[r²SCAN molecular dynamics] (100)-oriented Si slab with a 2×1 reconstruction and every dimer atom singly terminated by Cl, one impact of a neutral 50 eV Ar atom, incident at 30° from the normal, on a line that passes 1.19 Å from Cl 1.9 Å above the top and 1.03 Å from Si 1.2 Å below the top, slab at 0 K, depths below the host's highest atom, negative above it (remark: one trajectory, not a mean): slab kinetic energy at 23.1 fs = 8.46 eV, slab kinetic energy at 28.3 fs = 11.67 eV, slab kinetic energy at 60.5 fs = 29.03 eV, slab kinetic energy at 132.5 fs = 15.01 eV, slab kinetic energy at 211.2 fs = 15.35 eV, slab kinetic energy at 298 fs = 15.48 eV
[rev-vdW-DF2 on r²SCAN+rVV10 geometries] hydrogenated amorphous silicon, with 10% H (modelled as H12Si108), reaction Si-Si + H2S → Si-SH + H-Si of one molecule with one Si-Si bond, at one 2.36 Å bond picked as typical, with the attacked Si bonded to 4 Si, and the leaving Si to 4 Si at angles of 88°, 102° and 111° to the bond (remark: the same calculation in r2SCAN+rVV10 missed its lab check on reaction energies; a learned potential made the glass; other bonds change too; some cells of the glass have a lower form): energy change on reaction, starting from the free gas and the gas-free glass (negative when favoured) = 1.50 eV